1. [1-210]-tilt (20-21) symmetric grain boundary in hexagonal close-packed osmium: RPBE (remark: not checked against measurements) work of separation into two free surfaces 5.51 J m⁻²
2. Σ5 (11 7 0)/(13 1 0)[001] asymmetric tilt grain boundary in bcc Mo: DFT (PBEsol) (remark: not checked against measurements) work of separation into two free surfaces 4.97 J m⁻²
3. Σ39 (752)[-111] symmetric tilt grain boundary in bcc W: r2SCAN meta-GGA (remark: not checked against measurements) work of separation into two free surfaces 4.85 J m⁻²
4. junction of two fcc Ir(111) electrodes with 6.9 B atoms per nm² between them, listed from the bottom up, close-packed rows parallel, the two leads twinned: DFT (PBEsol) (remark: the same calculation in r2SCAN missed its lab check; an idealized interface) work of separation W<sub>sep</sub> at the weakest plane 5.00 J m⁻²
5. Σ39 (752)[-111] symmetric tilt grain boundary in diamond-cubic Si: DFT (PBEsol) (remark: not checked against measurements) work of separation into two free surfaces 2.65 J m⁻²
6. the (11-22)[1-100] symmetric tilt grain boundary in hcp Ti: DFT (PBEsol) (remark: not checked against measurements; the work of separation may be too high; may depend on the cell's size; the boundary is a wide layer) work of separation into two free surfaces 4.45 J m⁻²
7. Σ3 (441)/(225)[1-10] ATGB in fcc Au: DFT (PBEsol) (remark: not checked against measurements) work of separation into two free surfaces 2.14 J m⁻²
8. asymmetric Σ3 (11-1)//(-1-15) tilt boundary about [1-10] in BCC Ta: r2SCAN meta-GGA (remark: not checked against measurements) work of separation into two free surfaces 5.24 J m⁻²
9. [1-100]-tilt (11-23) symmetric grain boundary in hexagonal close-packed hafnium: DFT (PBEsol) (remark: not checked against measurements; the boundary is a wide layer) work of separation into two free surfaces 3.45 J m⁻²
10. Σ3 (11 11 -1)/(115)[1-10] ATGB in fcc Al: r2SCAN meta-GGA (remark: not checked against measurements) work of separation into two free surfaces 1.85 J m⁻²
11. Σ59 (7-13)[11-2] symmetric tilt grain boundary in fluorite CoSi2: RPBE (remark: not checked against measurements; may include another fault beside the boundary; a lower structure may exist) work of separation into two free surfaces 2.55 J m⁻²
12. 3.5 Si atoms per nm² between two hcp Ru(0001) crystals, listed from the bottom up, close-packed rows parallel: RPBE (remark: the same calculation in r2SCAN missed its lab check; an idealized interface; the parted faces rebuild) work of separation W<sub>sep</sub> at the weakest plane 4.19 J m⁻²
13. the Σ3 (112)[1-10] symmetric tilt grain boundary in bcc Nb: RPBE (remark: not checked against measurements) work of separation into two free surfaces 4.19 J m⁻²
14. Σ3 (55-1)/(117)[1-10] ATGB in fcc Cu: DFT (PBEsol) (remark: not checked against measurements) work of separation into two free surfaces 3.26 J m⁻²
15. Σ83 (735)[11-2] symmetric tilt grain boundary in CsCl-type IrAl: RPBE (remark: not checked against measurements) work of separation into two free surfaces 2.71 J m⁻²
16. Σ11 (113)[1-10] symmetric tilt grain boundary in rock-salt TiN: RPBE (remark: not checked against measurements) work of separation into two free surfaces 2.03 J m⁻²